Crystal  Space group  Functional  one-shot GW bandgap before subtracting the exciton binding energy [eV]
Sc2S3  Fddd, orthorhombic  G0W0@r2SCAN, before the exciton  2.51
Ba4Hf3S10  I4/mmm  G0W0@r2SCAN, before the exciton  1.79
alpha-SrAl2O4  -  G0W0@r2SCAN, before the exciton  7.33
Cd2SiO4  Fddd, orthorhombic  G0W0@r2SCAN, before the exciton  3.80
rhombohedral Al4C3  -  G0W0@r2SCAN, before the exciton  2.40
Be2TeSe  I-42d, tetragonal  G0W0@r2SCAN, before the exciton  3.48
β-AgAlO2  -  G0W0@r2SCAN, before the exciton  2.85
Zn3SeS2  Cc, monoclinic  G0W0@r2SCAN, before the exciton  3.37
BaSi2O5  Pnma, orthorhombic  G0W0@r2SCAN, before the exciton  8.00
double perovskite Ca2ScSbO6  -  G0W0@r2SCAN, before the exciton  6.68
ZnGeTeO6  P312, trigonal  G0W0@r2SCAN, before the exciton  4.58
Cs2HfO3  Cmcm  G0W0@r2SCAN, before the exciton  6.21